When the reaction H2* → 2 H* on Ir(111) precovered with 13.6 F per nm² (1.03 nm² cell) is calculated with harmonic transition-state theory on r2SCAN+rVV10//rev-vdW-DF2 (remark: the same calculation in rev-vdW-DF2 missed its lab check on clean surfaces' barriers), the log10 of the forward rate constant in s⁻¹ (200 °C) is 9.4, the log10 of the forward rate constant in s⁻¹ (300 °C) is 10.0, the log10 of the forward rate constant in s⁻¹ (400 °C) is 10.4, the log10 of the backward rate constant in s⁻¹ (300 °C, per site at unit coverages) is 10.2 and the log10 of the reaction probability per collision from the gas (300 °C, if the layer doesn't block it) is 0.0.
We ran r²SCAN on a Zn atom (bonded to 4 O and 1 H; to 5 O without the defect; 2.16 Å from the defect) at an O vacancy holding one H (charge +1; as H on metal; the missing O was bonded to 2 In, 1 Ga and 1 Zn; nearest metals In at 2.1 Å, Zn at 2.2 Å, In at 2.2 Å, Ga at 2.5 Å and Zn at 3.0 Å) in In-Ga-Zn oxide (amorphous, 2:1:1 metal atomic ratio) (remark: not checked against measurements; a learned potential made the glass; without the cell's charged background, about 0.2 eV higher per unit of positive charge; with the core hole its sign may differ) and found that its initial-state Zn 1s binding-energy shift (relative to its element's mean in the defect-free film) is 0.26 eV and its initial-state Zn 1s binding-energy shift (relative to the same atom without the defect) is 0.34 eV.
When the initial uptake of bis(cyclopentadienyl)dihydridomolybdenum with no inhibitor on bare Mo(110) vs. methylated amorphous SiO2 standing in for SiOCH, σ(Si-CH3) = 2.8 nm⁻², σ(OH) = 1.4 nm⁻² (partial pressure of the precursor: 10 Pa) is calculated with transition-state theory on optB88-vdW//r2SCAN+rVV10 (no better than guessing on published processes) (remark: r2SCAN+rVV10 missed its lab check on sticking probabilities; first steps on ideal surfaces, not a film's selectivity; one patch of a glass that a learned potential made; the slab may have a lower form; this approach missed its lab check on selectivity; uptake on Mo(110) may be too high), the log10 of the uptake rate on Mo(110) over that on SiOCH (150 °C) is 13.8, the log10 of the uptake rate on Mo(110) over that on SiOCH (250 °C) is 12.1 and the log10 of the uptake rate on Mo(110) over that on SiOCH (350 °C) is 10.9.
When an In atom (bonded to 6 O at 2.09 to 2.28 Å) in amorphous In-Zn oxide (In:Zn = 1:1) (defect-free, quenched sample 3) is calculated with LAK on r2SCAN geometries (remark: such values missed their lab check, which had only other elements; a learned potential made the glass; the sign means little, as η is near 1), the quadrupole coupling C_Q of ¹¹⁵In is -120 MHz.
When Pca2₁ HfO2 ((011) film, -3% biaxial strain, homogeneous switching with exchange of the polar and spacer layers) is calculated with r²SCAN (remark: the same calculation in r2SCAN+rVV10 missed its lab check; real films switch at far lower fields), the intrinsic coercive field from the path's steepest slope (forward) is 17.3 MV/cm and the intrinsic coercive field from the path's steepest slope (backward) is 17.3 MV/cm.
When Cu_i in amorphous AlN (+1 charge state, Fermi level at the middle of the gap, averaged over supercells using the most stable site in each) is calculated with HSE06 on r2SCAN geometries (remark: not checked against measurements; a learned potential made the glass), the solution energy (against a free Cu atom) is -2.38 eV.
We ran DD-PBE0 on HSE06 geometries on the Co-Al pair (Co_i–Al_Si) in diamond cubic Si (charge 0, spin 1, about C3v symmetry, nucleus: Si with 4 Si at 2.34 to 2.39 Å and 1 Co at 2.47 Å, 2.47 Å from the atom with the most spin, mean of 3 alike) and found that its net spin on the atom (in its Voronoi cell) is 0.023 electrons.
We ran optB88-vdW//rev-vdW-DF2 on acac ligand loss from Al(acac)* to give Al* + acac* on Ru(10-15) (acac: acetylacetonate) (remark: this method puts whole depositions too far uphill) and found that its reaction energy (each species adsorbed separately) is 0.42 eV.
When the aqueous cleavage of the Si-O bond of Si(OH)2-O in the ring Si(OH)2O(Si(OH)2O)2 (a cluster model of strained SiO2) by HF (3 further explicit waters, etchant at 1 mol/L, associative path) is calculated with LC-ωPBE-D3(BJ)/SMD//B3LYP-D4 (remark: this method missed its lab check), the Gibbs energy of the reactant complex relative to the separated reactants (25 °C) is 10.8 kJ/mol, the Gibbs energy of the first transition state relative to the separated reactants (Si-F forms and H transfer, 25 °C) is 50.1 kJ/mol, the Gibbs energy of the intermediate relative to the separated reactants (adduct, 25 °C) is 38.4 kJ/mol, the Gibbs energy of the second transition state relative to the separated reactants (Si-O breaks and H transfer, 25 °C) is 44.3 kJ/mol and the Gibbs energy of the product complex relative to the separated reactants (25 °C) is 4.7 kJ/mol.
When interstitial W (W_i) in c-BN is calculated with r2SCAN with HSE06 band edges (remark: a lower state may be missing; not converged with the cell's size; spin-orbit coupling matters here, and is left out; less sure for a partly filled d or f shell; a charge may not be stable; the host's gap may be too narrow), the transition level above valence band (0/-2) is 5.56 eV and the transition level below conduction band (0/-2) is 0.23 eV.
We ran GGA-PBEsol on oxygen-deficient La-doped rutile TiO2 (2 Ti-site La and 1 O vacancy in 8 f.u.) ((001) epilayer, 0% biaxial strain, most stable atomic arrangement identified, sp. gr. P1) (remark: not checked against measurements; the rutile cell is partly reconstructed) and found that its lowest zone-center optical phonon (23-atom cell, no LO-TO splitting) is 86 cm-1 and its highest zone-center optical phonon (23-atom cell, no LO-TO splitting) is 837 cm-1.
When interstitial O diffusion in cubic AlAs (path: the lowest for long-range travel, charge 0) is calculated with r²SCAN (remark: a rival form or path lies close; not checked against measurements), the migration barrier at a hydrostatic volume change of -1.5% is 1.317 eV.
We ran HSE on a Ge dangling bond with two Ge and one Si back-bond near the SiO2/Si0.25Ge0.75(001) interface, the Si0.25Ge0.75 relaxed (0.5 Å into the Si0.25Ge0.75 from interface 2, total charge +1, reaction: Ge-H + H on an anion → bare Ge + H2) (remark: one path at one site in one model; this method missed its lab check) and found that its forward barrier is 0.44 eV, its reverse barrier is 0.26 eV and its reaction energy (final less initial state) is 0.18 eV.
We ran PBE0-D3(BJ)//ωB97X-D3(BJ) on the reaction AlBr3(CO)(g) + e⁻ → AlBr2(CO)(g) + Br⁻(g) (remark: not checked against measurements) and found that its thermochemical threshold energy at 0 K is 0.85 eV.
When Al0.75Sc0.25N in the zinc blende structure with magnesium occupying 4.17% of the cation sites and oxygen 4.17% of the anion sites (zero external stress, random alloy modelled by one Al34Sc12Mg2N46O2 SQS) is calculated with r²SCAN (remark: not checked against measurements), the lattice constant a is 4.505 Å.
When the reaction Ni(CH2CHCH2)(Cp)* → Ni(cyclo[CCHCHCHCH])(CH2CHCH2)* + H* on Ni(111) is calculated with r2SCAN+rVV10//rev-vdW-DF2 (remark: this method puts whole depositions too far uphill), the reaction energy (each species adsorbed separately) is -1.84 eV.
When the gas-phase reaction Zr(NMe2)3(NiPr2) → Zr(NMe2)3 + NiPr2 is calculated with ωB97M(2)//PBE0-D3(BJ) (remark: not checked against measurements), the bond dissociation enthalpy at 298 K is 375.3 kJ/mol.
When an O atom (bonded to 3 In; 3.72 Å from the defect) at interstitial H (charge -1; as a hydroxyl; nearest metals Ga at 2.4 Å, Zn at 2.5 Å, In at 2.5 Å, Zn at 3.0 Å and In at 3.0 Å) in underdense amorphous InGaZnO4 of density 4.75 g/cm³ is calculated with r²SCAN (remark: not checked against measurements; a learned potential made the glass; it may ionize in a larger cell; metals trap two of the electrons, and in HSE06 such forms are almost never as stable as charge +1; without the cell's charged background, about 0.2 eV higher per unit of positive charge; with the core hole its sign may differ), the initial-state O 1s binding-energy shift (relative to its element's mean in the defect-free film) is -0.47 eV and the initial-state O 1s binding-energy shift (relative to the same atom without the defect) is -0.16 eV.
When interstitial B at the Σ5 (210)[001] symmetric tilt grain boundary in CsCl-type RuAl (2.51 solute atoms per nm²) is calculated with PBEsol + Landauer transport (remark: the same calculation in r2SCAN missed its lab check on pure metals' clean boundaries; the solute changed the boundary's structure; may not be converged), the specific resistance added to the clean boundary's is -0.18 fΩ m², the specific resistance is 1.52 fΩ m², the mean electron reflection probability is 67.1 % and the Landauer conductance per area is 0.4408 ×10¹⁵ S/m².
When gaseous SnH(OMe) (name: hydrido(methoxo)tin) is calculated with ωB97X-D3(BJ), the zero-point energy is 1.285 eV, the lowest harmonic wavenumber is 108 cm-1 and the highest harmonic wavenumber is 3089 cm-1.
When AlClI* on Al/Ir-terminated IrAl(110) is calculated with rev-vdW-DF2 (remark: some starts fell apart, so it may be short-lived), the net Bader charge on the adsorbate is 0.70 e, the work function change on adsorption (one adsorbate per 1.02 nm²) is -0.01 eV and the highest harmonic wavenumber of the adsorbate is 559 cm-1.
We ran HSE on interstitial H diffusion in Ge-I (path: the lowest for long-range travel, charge +1) (remark: the same calculation in r2SCAN missed its lab check) and found that its lowest principal value of the saddle's elastic dipole less the ground state's orientation average (positive if it expands the crystal) is -2.9 eV, its middle principal value of the saddle's elastic dipole less the ground state's orientation average (positive if it expands the crystal) is -2.8 eV and its highest principal value of the saddle's elastic dipole less the ground state's orientation average (positive if it expands the crystal) is -1.4 eV.
When the gas-phase dissociative ionization e⁻ + BH(OMe) → BH⁺ + OCH3 + 2 e⁻ is calculated with r2SCAN-D4//ωB97X-D3(BJ) (remark: not checked against measurements), the thermochemical threshold energy at 0 K is 14.74 eV.
We ran r²SCAN on an O vacancy filled by one H in amorphous In-Ga-Zn oxide, In:Ga:Zn atomic ratio 10:1:1 (remark: a learned potential made the glass; not checked against measurements; leaves out levels buried in the valence band; some of its traps are shallow in r2SCAN, and may ionise in a larger cell) and found that its standard deviation over sites of the filled Kohn-Sham defect level (charge -1) is 0.21 eV.
When aqueous [Cu(C2H7NO)2]⁺ (linear, singlet, ligand bound by 2 amine N, protonated at alcohol O ×2; ligand, in any protonation state: ethanolamine) is calculated with B3LYP-D4/C-PCM with no outer waters, the highest harmonic wavenumber is 3795 cm-1.
When Mg on C's site in 3C-SiC (F-43m) (charge +4, Mg relaxed off the site, like an interstitial beside a vacancy) is calculated with HSE (remark: from a small supercell, whose images affect the defect strongly), the on-site force constant of Mg (softest direction) is 8.5 eV/Å², the on-site force constant of Mg (intermediate direction) is 17.4 eV/Å² and the on-site force constant of Mg (stiffest direction) is 17.4 eV/Å².
When the gas-phase dissociative electron attachment e⁻ + AlCl2(dmae) → AlCl2 + dmae⁻ (dmae: 2-dimethylaminoethoxo) is calculated with ωB97M-V//ωB97X-D3(BJ) (remark: not checked against measurements), the thermochemical threshold energy at 0 K is 4.46 eV.
We ran B2GP-PLYP-D3(BJ)//ωB97X-D3(BJ) on the gas-phase dissociation SiMe3(OtBu) → SiMe2(OtBu) + CH3 (remark: not checked against measurements) and found that its bond dissociation energy at 0 K is 3.86 eV.
We ran binary-encounter-Bethe (BEB) theory on Hartree-Fock orbitals with an ωB97M-V threshold on gaseous V(NMe2)4 (name: tetrakis(dimethylamido)vanadium) (remark: not checked against measurements; Hartree-Fock's electronic state may differ from DFT's) and found that its peak total electron-impact ionization cross section is 34.5 Å² and its electron energy at the peak of the ionization cross section is 77 eV.
We ran HISS on an amorphous InGaZnO4 layer capped with amorphous Al2O3 (IF2) (remark: one small model of the interface; the same calculation in HSE06 missed its lab check) and found that its valence band offset (VBM of amorphous InGaZnO4 less that of amorphous Al2O3) is -0.06 eV and its conduction band offset (CBM of amorphous Al2O3 less that of amorphous InGaZnO4) is 3.02 eV.
When a 2-atom Rh cluster on bare Si0.5Ge0.5(100), with buckled dimers (p(2×2)) (lowest form found, including any reaction with the surface) is calculated with HSE06+D3(BJ)//r2SCAN+rVV10 (remark: the same calculation in r2SCAN+rVV10 missed its lab check; an atom lies within the surface; includes the cost of raising sunken adatoms to the surface; it reacts with the surface, and a lower structure may well be missing; the program warned about an electronic state), the binding energy per atom against isolated adatoms (positive if bound) is 0.03 eV.
We ran scalar-relativistic r2SCAN on the Na–Xe pair (neutral atoms, isolated) (lowest potential curve found, separated-atom asymptote set to zero) (remark: not checked against measurements) and found that its interaction energy (0.6 Å apart) is 675.9 eV, its interaction energy (0.7 Å apart) is 422.8 eV, its interaction energy (0.8 Å apart) is 263.7 eV, its interaction energy (0.9 Å apart) is 166.0 eV, its interaction energy (1 Å apart) is 107.8 eV and its interaction energy (1.1 Å apart) is 72.84 eV.